{"formula": "hexagonal Mg6Ca2Ge3", "sg": "P-62m", "xc": "r2SCAN", "B_0 [GPa]": 45}
{"formula": "In2Ti3S6", "sg": "P-1", "xc": "r2SCAN", "magnetization M [μB/atom]": 0.00}
{"formula": "trigonal Cs2O", "sg": "P-3m1", "xc": "r²SCAN+rVV10", "formation energy [eV atom⁻¹]": -1.19, "measured": "Cs2O (R-3m): formation enthalpy -82.1 kcal/mol (298 K)"}
{"formula": "PdMo(NH3)4O4", "sg": "I41/amd", "xc": "r²SCAN+rVV10 shifted to the HSE06 gap", "refractive index for 589 nm light polarised normal to the c axis": 1.78, "refractive index n_c at 589 nm": 1.72}
{"formula": "rhombohedral GaRh2Y", "sg": "R-3m", "xc": "r2SCAN", "hyperbolic bandwidth [eV]": 0.00, "absorptive part ε_2 of the interband dielectric function averaged from 800 to 2500 nm": 49}
{"formula": "trigonal Cu2LaSrSb2", "sg": "P-3m1", "xc": "r²SCAN+rVV10", "imaginary part of the dielectric constant due to interband transitions at 3 eV": 9.8, "imaginary part of the dielectric constant due to interband transitions at 5 eV": 7.7}
{"formula": "Sn3Se4", "sg": "C2/m", "xc": "r²SCAN+rVV10", "imaginary part of the dielectric constant due to interband transitions at 0.5 eV": 25, "imaginary part of the dielectric constant due to interband transitions at 0.75 eV": 17, "imaginary part of the dielectric constant due to interband transitions at 1 eV": 15, "imaginary part of the dielectric constant due to interband transitions at 1.25 eV": 8.8, "imaginary part of the dielectric constant due to interband transitions at 1.5 eV": 6.4, "imaginary part of the dielectric constant due to interband transitions at 2 eV": 6.6}
{"formula": "orthorhombic Ga5Co3Sc2", "sg": "Ibam", "xc": "r2SCAN", "mean atomic volume [Å3/atom]": 14.9}
{"formula": "orthorhombic Ni2Y6Te", "sg": "Immm", "xc": "r2SCAN", "mean atomic volume [Å3/atom]": 26.2}
{"formula": "trigonal Ga2InF9", "sg": "P321", "xc": "r2SCAN", "elastic constant C11 [GPa]": 56.8, "elastic constant C12 [GPa]": -18.1, "elastic constant C13 [GPa]": 31.2, "elastic constant C33 [GPa]": 153, "elastic constant C44 [GPa]": 55.9, "elastic constant C14 [GPa]": -24.2}
{"formula": "monoclinic ordered In0.2Ga0.6Al0.2", "sg": "C2/m", "xc": "r2SCAN", "unscreened plasma frequency [eV]": 7.21, "root-mean-square Fermi velocity [×10⁵ m/s]": 10.6, "product of electrical resistivity ρ and carrier mean free path λ [×10⁻¹⁶ Ω m²]": 10.5, "ω_p,min [eV]": 6.62, "maximum plasma frequency [eV]": 7.88, "resistivity scaling figure of merit ρλ for the best axis [×10⁻¹⁶ Ω m²]": 8.73}
{"formula": "triclinic Au2BaGeSe3S", "sg": "P1", "xc": "r²SCAN+rVV10", "elastic constant C45 [GPa]": -0.6, "elastic constant C46 [GPa]": -0.4, "elastic constant C56 [GPa]": 2.2}